{"compound": "monoclinic BBaCuSe3", "space_group": "C2/m", "system": "(100) face, thickness t = 10.3 Å", "method": "PBEsol", "remark": "doubtful: the cells may differ in a second way, such as a distortion that only some of them made, so their differences needn't come from the stated change", "CBM depth below vacuum [eV]": 2.9}
{"compound": "NbCoSi", "space_group": "Pnma", "method": "r2SCAN+rVV10", "enthalpy of formation [eV/atom]": -0.7}
{"compound": "orthorhombic vanadium carbide V3C", "space_group": "Pmmn", "system": "(100) face, thickness t = 8.3 Å", "method": "r2SCAN", "N(E) within ~0.2 eV of EF [states/eV per atom]": 0.695, "spin polarization near the Fermi level [%]": -15.26}
{"compound": "SrCoTeO5", "space_group": "C2/c", "system": "(010) surface, 9.4 Å film", "method": "HISS", "remark": "doubtful: it includes the strain energy of another functional's geometry", "surface energy γ [J/m2]": 1.8}